DFT results

tetragonal AlScSm [I4/mmm] by r2SCAN → shear modulus 28 GPa, Young's modulus 70 GPa
monoclinic Al₃Mn₂Si [C2] by r2SCAN → shear modulus 73 GPa, Young's modulus 179 GPa
tetragonal TiSc₃C₂ [P-4m2] by r2SCAN → shear modulus 62 GPa, Young's modulus 154 GPa
orthorhombic Re₄TiSi₅ [Cmmm] by r2SCAN → shear modulus 179 GPa, Young's modulus 436 GPa
triclinic CdCO₂I₂ [P-1] by r²SCAN+rVV10 → shear modulus 6.6 GPa, Young's modulus 17.1 GPa
Sn2GeO6 [P-421m] by r2SCAN → shear modulus 109 GPa, Young's modulus 280 GPa
rhombohedral Ta₂BSe₂ [R-3m] by r²SCAN+rVV10 → shear modulus 43 GPa, Young's modulus 107 GPa
Hf2Ru5Ga2 [Cmcm] by r2SCAN → shear modulus 93 GPa, Young's modulus 245 GPa
orthorhombic TlBr₂Cl [Pnna] by r²SCAN+rVV10 → shear modulus 8 GPa, Young's modulus 21 GPa
Ta2CSeS [P3m1] by r²SCAN+rVV10 → shear modulus 57 GPa, Young's modulus 137 GPa
monoclinic AlCsTeS [Cc] by r²SCAN+rVV10 → shear modulus 6 GPa, Young's modulus 15 GPa
tetragonal Re₂Ta₃ [I4/mmm] by PBEsol → shear modulus 143 GPa, Young's modulus 367 GPa
rhombohedral SnZnF₆ [R-3] by r²SCAN+rVV10 → shear modulus 30 GPa, Young's modulus 71 GPa
tetragonal ordered Cs₀.₅Na₀.₅SrRu₃As₃ [P4mm] by r²SCAN+rVV10 → shear modulus 21 GPa, Young's modulus 53 GPa
monoclinic SnSiO₃ [P2/c] by r2SCAN → shear modulus 58 GPa, Young's modulus 141 GPa
cubic B₃AsO₆ [P2₁3] by r²SCAN+rVV10 → shear modulus 2 GPa, Young's modulus 5 GPa